Simulation summary

Within rev-vdW-DF2, a 5-layer stack of MoS2 in AbA CaC AcA CbC BcB stacking (sites lettered from the bottom, anions in capitals) (remark: not checked against measurements) is found to have an a (fixed at the monolayer value) of 3.163 Å, an interlayer binding energy per van der Waals gap of 22.71 meV/Å², a dipole potential step (upper vacuum relative to lower vacuum) of -0.2 mV and a 2D polarization Pz (+z upward, normal to the layers) of -0.002 pC/m. Within rev-vdW-DF2, the conversion 2 ZnCl2 (solid) → Zn2Cl4 (gas) (framework structure, space group Pna21, 4 formula units per primitive cell) (remark: this method missed its lab check on differences between like compounds) is found to have a zero-point energy change on sublimation of -3.5 kJ mol⁻¹. Within DFT-r2SCAN, an O vacancy in amorphous In-Ga-Zn oxide (In:Ga:Zn = 4:2:3) (168-atom sample no. 2, Fermi level at the conduction band minimum, against ½O2) (remark: a learned potential made the glass; not checked against measurements) is found to have a formation plus migration energy for long-range diffusion, from the lowest-energy site, charge state +2 of 2.86 eV. One HCl molecule in organosilicate glass (SiCOH) with CH2 as a quarter of its bridges (modelled as Si32C16O48H32) (at one cell's lowest site, centred 2.99 Å from the nearest atom of the undisturbed glass, closest contact H to O 1.77 Å, at rest) was studied in r²SCAN+rVV10 (remark: the glass is a bond-switching model), where its net AIM charge on the molecule equals -0.03 e, its length of the intramolecular bond (r_intra) equals 1.314 Å, its largest single-atom displacement of the glass network equals 0.06 Å and its glass strain energy equals 0.03 eV. An F atom (bonded to Zr; one of 4 alike) of intact adsorbed ZrF4 on α-cristobalite SiO2(101) with 4.9 single silanols per nm² (coverage 0.61 per nm²) was studied in r²SCAN ΔSCF on r²SCAN+rVV10 geometries (remark: not checked against measurements), where its F 1s core-electron binding energy shift (ΔCEBE) relative to F bound to Zr in an isolated ZrF4 molecule equals -1.49 eV, its ΔBE_initial(F 1s) vs. F bonded to Zr in ZrF4(g) equals -0.73 eV and its final-state contribution to the F 1s core-level shift relative to F bonded to Zr in gas-phase ZrF4 equals -0.76 eV. A gallium-on-silicon substitution in 4H-SiC (at a hexagonal (h) Si lattice site, total spin moment 1 μB in the 0 charge state and 0 μB in the -1 charge state) was studied in HISS (remark: such values missed their lab check), where its 0 K emission peak width (FWHM) for capture of a CBM electron by the 0 charge state equals 0.46 eV. Nb2Se3 (No. 11) (after r2SCAN structural relaxation, unit cell with b < a < c) was studied in r²SCAN + SOC, where its average carrier speed at the Fermi level equals 2.75 ×10⁵ m/s. gas-phase negative ion formation via e⁻ + SnCl(OH)2 → Sn(OH)2⁻ + Cl was studied in B2GP-PLYP-D3(BJ)//ωB97X-D3(BJ) (remark: not checked against measurements), where its 0 K thermochemical threshold energy equals 1.23 eV.